At the HSE06-D3(BJ)//r2SCAN+rVV10 level, the etch step (*O)2Si(OH)2 + H2O(g) → (*O)Si(OH)3 + *OH (H2O breaking the Si-O back bond; once the site has reacted with 1 H2O) on amorphous SiO2 with a surface OH density of 4.1 nm⁻² (Si site with initial Si-O bond lengths of 1.62, 1.63, 1.63 and 1.64 Å, cleavage of the 1.63 Å bond, 1.45 nm² surface cell) (remark: not checked against measurements; one patch of a glass that a learned potential made; one site of one small amorphous model; the surface is metastable, as it has a lower form) shows a binding energy of the reactant to the surface (negative if bound) of -0.73 eV, a reaction energy from separated reactants to product of -0.45 eV and a reaction energy ΔE at the best site identified (product minus isolated reactants) of -0.59 eV.
According to RPBE//r2SCAN+rVV10, the reaction Si2H6(g) → SiH3* + SiH3* (dissociative adsorption; SiH3 goes to the Si adatom and SiH3 to the Si rest atom) at an adatom and the nearest rest atom (bare Si and bare Si) on clean silicon (111) surface with a 2×2 array of adatoms (surface cell area 1.54 nm²) (remark: not checked against measurements) has a binding energy before reaction (negative if bound) of 0.19 eV and a reaction energy relative to the separated reactants of -1.48 eV.
At the ωB97M-V//r2SCAN+rVV10 with a CCSD(T) cluster correction level, the reaction SbH3(g) → SbH2* + H* (dissociative adsorption; SbH2 goes to the Ge atom and H to the Si atom) at the two atoms of one dimer (bare Si and bare Ge) on otherwise H-covered Si(001)-2×1 (2.36 nm² cell) (remark: not checked against measurements) shows a binding energy before reaction (negative if bound) of -0.85 eV and a reaction energy relative to the separated reactants of -2.65 eV.
At the RPBE//r2SCAN+rVV10 level, the reaction AsH3(g) → AsH2* + H* (dissociative adsorption) at the two atoms of one dimer (bare Si and bare Si) on clean Si(001)-2×1, with one C atom just under the site (2.36 nm² cell) (remark: not checked against measurements) shows a binding energy before reaction (negative if bound) of -0.25 eV and a reaction energy relative to the separated reactants of -2.00 eV.
According to RPBE//r2SCAN+rVV10, the etch step (*Ge)2(*GeH)GeF + HCl(g) → (*Ge)2GeClF + *GeH2 (HCl breaking the Ge-Ge dimer bond) on H-terminated Ge(100)-(2×1) (one H per dimer atom) (1.28 nm² supercell) (remark: not checked against measurements) has a binding energy of the reactant to the surface (negative if bound) of -0.03 eV and a reaction energy from separated reactants to product of -0.18 eV.
According to r2SCAN+rVV10, the reaction CCTBA → CO* + C11H10Co2O5* (dissociative adsorption) on pristine α-Al2O3(0001) (surface cell area 1.37 nm²) (remark: not checked against measurements; a more strongly bound state lies off this path) has a binding energy before reaction (negative if bound) of -1.56 eV.
At the r2SCAN+rVV10 level, the reaction N2H4 → NHNH2* + H* (dissociative adsorption) on O(2×2)/Ru(0001) (θ = 0.25 ML, hcp hollow) (surface cell area 1.01 nm²) (remark: not checked against measurements) shows a binding energy before reaction (negative if bound) of -1.83 eV, a reaction energy relative to the separated reactants of -1.37 eV and a ΔE_rxn from the separated reactants to the product, at the most favourable site found of -2.33 eV.
At the r2SCAN+rVV10 level, the reaction Hf-N-H* + SiH2I2 → Hf-N-SiH2I* + HI (next cycle's ligand exchange; following N-H* + HfCl4 → N-HfCl3* + HCl and then N-HfCl3* + NH3 → N-HfCl2(NH2)* + HCl and then N-HfCl2(NH2)* + NH3 → N-HfCl(NH2)2* + HCl and then N-HfCl(NH2)2* + NH3 → N-Hf(NH2)3* + HCl; the grafted Hf is bonded to one N and two NH2 of the surface) on β-Si3N4(0001) with 6.0 surface NH2 and 6.0 surface NH species per square nanometre (surface cell area 1.50 nm²) (remark: not checked against measurements) shows a binding energy before reaction (negative if bound) of -1.96 eV, a reaction energy ΔE, separated reactants → separated products of -0.40 eV, a reaction energy from separated reactants to adsorbed products, before desorption of -2.37 eV and a ΔE_des of the gaseous product of 1.97 eV.
According to rev-vdW-DF2//r2SCAN+rVV10, the ligand transfer F* + SiHCl(CH3)2 → Cl* + SiHF(CH3)2, which hands Cl to a top La atom (originally bonded to 9 F) on (0001) LaF3 surface (surface unit cell of 1.33 nm²) (remark: not checked against measurements) has an initial-state adsorption energy E_ads (negative values indicate binding) of -0.48 eV, an overall reaction energy, separated reactants to separated products of -0.38 eV and a reaction energy from the separated reactants to the adsorbed products, before desorption of -0.08 eV.
At the rev-vdW-DF2//r2SCAN+rVV10 level, the reaction AsH3(g) → AsH2* + H* (dissociative adsorption; AsH2 goes to the Si atom and H to the Ge atom) at the two atoms of one dimer (bare Si and bare Ge) on clean Si0.75Ge0.25(001)-2×1, strained to the lattice of Si (−1.0%) (2.36 nm² cell) (remark: not checked against measurements; one random arrangement of the alloy) shows a binding energy before reaction (negative if bound) of -0.83 eV and a reaction energy relative to the separated reactants of -1.71 eV.
At the RPBE//r2SCAN+rVV10 level, the reaction SiH2Cl2(g) → SiH2Cl* + Cl* (dissociative adsorption) at the two atoms of one dimer (bare Si and bare Si) on otherwise H-covered Si(001)-2×1, with one As atom just under the site (2.36 nm² cell) (remark: not checked against measurements) shows a binding energy before reaction (negative if bound) of 0.24 eV and a reaction energy relative to the separated reactants of -0.79 eV.
At the ωB97M-V//r2SCAN+rVV10 level, the ligand transfer F* + AlCl(CH3)2 → Cl* + AlF(CH3)2, which hands Cl to a top Zr atom (originally bonded to 6 F) on β-ZrF4(100) (1.54 nm² cell) (remark: not checked against measurements) shows an initial-state adsorption energy E_ads (negative values indicate binding) of -1.74 eV, an overall reaction energy, separated reactants to separated products of 0.06 eV, a reaction energy from the separated reactants to the adsorbed products, before desorption of -1.68 eV and an energy change on desorption of the gaseous product of 1.74 eV.
At the r2SCAN+rVV10 level, the etch step CCl4(g) → CCl3 (on 3 W) + Cl (on 3 W) (CCl4 breaking its C-Cl bond) on bare WC(0001), ending in W (surface unit cell of 0.88 nm²) (remark: not checked against measurements) shows an initial-state adsorption energy E_ads (negative values indicate binding) of -1.71 eV and a reaction energy from the separated reactants to the product of -3.89 eV.
According to r2SCAN+rVV10, the ligand transfer O* + BF3 → O-BF2* + F*, which hands F to a top In atom (originally bonded to 5 O) on bare bixbyite In2O3(111) (1.78 nm² cell) (remark: not checked against measurements) has an initial-state adsorption energy E_ads (negative values indicate binding) of -1.99 eV.